| Compound | System | Theory | Remark | Electronic contribution to the permittivity along a | Relative permittivity at optical frequencies for E ∥ b | Optical dielectric constant along the c axis |
|---|---|---|---|---|---|---|
| anatase TiO2 with 1 Ga for Ti and 1 V for Ti in 16 formula units | lowest arrangement found, stress-free, space group P1, the ideal anatase cell's axes a ≤ b | DFT (LDA) | the same calculation in PBEsol on the r2SCAN+rVV10 structure missed its lab check | 6.89 | 6.74 | 6.33 |
| Ruddlesden-Popper Sr₅Ti₄O₁₃ with 1 Sr replaced by La and 1 Ti replaced by Al per 2 formula units | lowest arrangement found, stress-free, space group P1, the ideal Ruddlesden-Popper cell's axes a ≤ b | DFT-PBEsol | the same calculation in PBEsol on the r2SCAN+rVV10 structure missed its lab check | 5.57 | 5.62 | 5.42 |
| coherent periodic TiO₂/SnO₂ multilayer in the anatase structure with (001)-oriented layers | 2 and 1 cation planes in turn, stress-free, space group I41/amd, the ideal anatase cell's axes a ≤ b | PBEsol on r2SCAN+rVV10 geometries | this method missed its lab check | 5.87 | 5.87 | 5.44 |
| rock-salt MgO with 1 Sc for Mg and 1 N for O in 16 formula units | lowest arrangement found, stress-free, space group I4mm, pseudocubic axes a ≤ b ≤ c | DFT-PBEsol | the same calculation in PBEsol on the r2SCAN+rVV10 structure missed its lab check | 3.40 | 3.40 | 3.52 |
| rutile TiO2 with 1 Gd for Ti and 1 interstitial H in 16 formula units | lowest arrangement found, stress-free, space group P1, the ideal rutile cell's axes a ≤ b | DFT (LDA) | the same calculation in PBEsol on the r2SCAN+rVV10 structure missed its lab check; the rutile cell can't hold a distortion that may lower it | 6.96 | 6.96 | 8.11 |
| perovskite BaZrO₃ with 1 Sc and 1 Ta both substituting for Zr per 8 formula units | lowest arrangement found, stress-free, space group P2/m, pseudocubic axes a ≤ b ≤ c | DFT-PBEsol | the same calculation in PBEsol on the r2SCAN+rVV10 structure missed its lab check; its symmetry isn't settled | 4.96 | 4.95 | 4.99 |
| anatase-phase TiO₂ in which 2 Y and 1 W replace Ti atoms in a cell of 16 formula units | lowest arrangement found, stress-free, space group P1, the ideal anatase cell's axes a ≤ b | DFT-PBEsol | the same calculation in PBEsol on the r2SCAN+rVV10 structure missed its lab check | 6.21 | 5.99 | 5.56 |
| Al/V co-substituted anatase TiO₂ with 1 Al and 1 V on the Ti sublattice per 16 f.u. | lowest arrangement found, stress-free, space group Pm, the ideal anatase cell's axes a ≤ b | PBEsol on r2SCAN+rVV10 geometries | this method missed its lab check | 6.77 | 6.69 | 6.29 |
| perovskite CaTiO₃/CaHfO₃ (001) superlattice | 1 and 1 cation planes in turn, stress-free, space group P21, pseudocubic axes a ≤ b | DFT-PBEsol | the same calculation in PBEsol on the r2SCAN+rVV10 structure missed its lab check | 5.03 | 5.08 | 5.15 |
| rock-salt SrO with 4 Be for Sr in 16 formula units | one quasi-random cell, stress-free, space group P1, pseudocubic axes a ≤ b ≤ c | DFT-PBEsol | the same calculation in PBEsol on the r2SCAN+rVV10 structure missed its lab check | 3.49 | 3.55 | 3.48 |
| anatase cell of 16 TiO₂ units in which scandium replaces 1 of the titanium atoms and chlorine replaces 1 of the oxygen atoms | lowest arrangement found, stress-free, space group Pm, the ideal anatase cell's axes a ≤ b | DFT-PBEsol | the same calculation in PBEsol on the r2SCAN+rVV10 structure missed its lab check | 6.61 | 6.51 | 6.14 |
| perovskite-phase SrHfO₃ with In occupying 1 of the Hf sites and F occupying 1 of the O sites in 8 formula units | lowest arrangement found, stress-free, space group P1, pseudocubic axes a ≤ b ≤ c | PBEsol on r2SCAN+rVV10 geometries | this method missed its lab check | 4.35 | 4.35 | 4.26 |
| perovskite BaZrO3 with 6 Sn for Zr in 8 formula units | one quasi-random cell, stress-free, space group P4/mmm, pseudocubic axes a ≤ b ≤ c | DFT (LDA) | the same calculation in PBEsol on the r2SCAN+rVV10 structure missed its lab check; its symmetry isn't settled | 4.70 | 4.70 | 4.67 |
| perovskite-phase SrTiO₃ with Na occupying 2 of the Sr sites and Ta occupying 2 of the Ti sites in 8 formula units | one quasi-random cell, stress-free, space group Cm, pseudocubic axes a ≤ b ≤ c | DFT-PBEsol | the same calculation in PBEsol on the r2SCAN+rVV10 structure missed its lab check | 5.68 | 5.79 | 5.79 |
| perovskite SrTiO3 with 4 Nd for Sr and 4 Al for Ti in 8 formula units | one quasi-random cell, stress-free, space group Cc, pseudocubic axes a ≤ b ≤ c | PBEsol on r2SCAN+rVV10 geometries | this method missed its lab check | 5.19 | 5.32 | 5.32 |
| perovskite (BaZrO₃)_8 containing 1 substitutional Zn at Ba positions | stress-free, space group P1, pseudocubic axes a ≤ b ≤ c | DFT (LDA) | the same calculation in PBEsol on the r2SCAN+rVV10 structure missed its lab check | 4.94 | 4.85 | 4.89 |
| Ba₃Hf₂O₇ member of the Ruddlesden-Popper homologous series | (001) film at -2% biaxial strain, space group Ccce, the ideal Ruddlesden-Popper cell's axes a ≤ b | DFT (LDA) | the same calculation in PBEsol on the r2SCAN+rVV10 structure missed its lab check | 4.56 | 4.56 | 4.60 |
| Ruddlesden-Popper Sr₅Ti₄O₁₃ with Ti-site Zr substitution (x = 1/2 per formula unit) | stress-free, space group C2, the ideal Ruddlesden-Popper cell's axes a ≤ b | PBEsol on r2SCAN+rVV10 geometries | this method missed its lab check | 5.66 | 5.66 | 5.49 |